Calculated properties

* HfTi3Sb2 (Pmc21): r²SCAN mean Bader charge (Hf) 1.10 e, mean Bader charge (Ti) 0.89 e, mean Bader charge (Sb) -1.89 e
* Rb2HfF6 (P-3m1): r²SCAN mean Bader charge (Rb) 0.92 e, mean Bader charge (Hf) 2.88 e, mean Bader charge (F) -0.79 e
* La2MnCo2 (Immm): r²SCAN mean Bader charge (La) 1.07 e, mean Bader charge (Mn) -0.10 e, mean Bader charge (Co) -1.03 e
* nickel niobate (P-1): r²SCAN+U mean Bader charge (Ni) 1.43 e, mean Bader charge (Nb) 2.77 e, mean Bader charge (O) -1.16 e
* Sc3ZrCu2 (P4/mmm): r²SCAN mean Bader charge (Sc) 1.35 e, mean Bader charge (Zr) -0.85 e, mean Bader charge (Cu) -1.59 e
* Sc8NiSn2 (C2/m): r²SCAN mean Bader charge (Sc) 1.08 e, mean Bader charge (Ni) -3.27 e, mean Bader charge (Sn) -2.68 e
* PtIn4 (P4/mmm): r²SCAN mean Bader charge (Pt) -1.31 e, mean Bader charge (In) 0.33 e
* Pb2AcFeO6 (R3): r²SCAN+U mean Bader charge (Pb) 1.69 e, mean Bader charge (Fe) 1.92 e, mean Bader charge (Ac) 2.28 e, mean Bader charge (O) -1.26 e
* La3Mg3Ir2Au (P-62m): r²SCAN mean Bader charge (La) 1.32 e, mean Bader charge (Mg) 1.38 e, mean Bader charge (Ir) -2.51 e, mean Bader charge (Au) -3.08 e
* CsHg3F9 (P6/mmm): r²SCAN mean Bader charge (Cs) 0.96 e, mean Bader charge (Hg) 1.56 e, mean Bader charge (F) -0.63 e
* Zr15N16 (P-1): r²SCAN mean Bader charge (Zr) 2.05 e, mean Bader charge (N) -1.92 e
* La8Ru3Ir2 (C2/m): r²SCAN mean Bader charge (La) 1.12 e, mean Bader charge (Ru) -1.68 e, mean Bader charge (Ir) -1.96 e
* BaCaTc2O8 (P-3m1): r²SCAN mean Bader charge (Ba) 1.69 e, mean Bader charge (Ca) 1.66 e, mean Bader charge (Tc) 2.39 e, mean Bader charge (O) -1.02 e
* Mn3Ga2Cl8 (C2/m): r²SCAN+U+rVV10 mean Bader charge (Mn) 1.46 e, mean Bader charge (Ga) 0.77 e, mean Bader charge (Cl) -0.74 e
* Ba2Sc2Sb2As (I4/mmm): r²SCAN+rVV10 mean Bader charge (Ba) 1.22 e, mean Bader charge (Sc) 1.56 e, mean Bader charge (Sb) -1.84 e, mean Bader charge (As) -1.89 e
* Ca6MgCu2 (Immm): r²SCAN mean Bader charge (Ca) 1.11 e, mean Bader charge (Mg) -2.06 e, mean Bader charge (Cu) -2.31 e